Compound & Space group & Theory & Result \\
\hline
Ge13C & I-4m2 & PET-OMAD-S (machine-learned potential) & elastic stiffness c44 51.46 GPa; Poisson's ratio (Voigt–Reuss–Hill average) 0.256; empirically predicted hardness H$_V$ 6.395 GPa; polycrystalline longitudinal sound velocity 4.882 km s⁻¹; aggregate shear-wave velocity V$_S$ 2.796 km s⁻¹; Debye temperature from elastic wave velocities 335.6 K \\
Zn$_2$Mg$_2$Se$_3$Te & R3m & PET-OMAD-S (machine-learned potential) & elastic stiffness c44 12.21 GPa; Poisson's ratio (Voigt–Reuss–Hill average) 0.356; polycrystalline longitudinal sound velocity 4.001 km s⁻¹; aggregate shear-wave velocity V$_S$ 1.889 km s⁻¹; Debye temperature from elastic wave velocities 214.6 K \\
AlGaPSb & P$\bar{4}$m2 & PET-OMAD-S (machine-learned potential) & elastic stiffness c44 43.02 GPa; Poisson's ratio (Voigt–Reuss–Hill average) 0.273; empirically predicted hardness H$_V$ 5.097 GPa; polycrystalline longitudinal sound velocity 5.031 km s⁻¹; aggregate shear-wave velocity V$_S$ 2.810 km s⁻¹; Debye temperature from elastic wave velocities 321.9 K \\
CuAuBa$_2$ & P4/mmm & PET-MAD-S 1.6 (machine-learned potential) & elastic stiffness c44 17.71 GPa; Poisson's ratio (Voigt–Reuss–Hill average) 0.237; polycrystalline longitudinal sound velocity 2.681 km s⁻¹; aggregate shear-wave velocity V$_S$ 1.574 km s⁻¹; Debye temperature from elastic wave velocities 165.8 K \\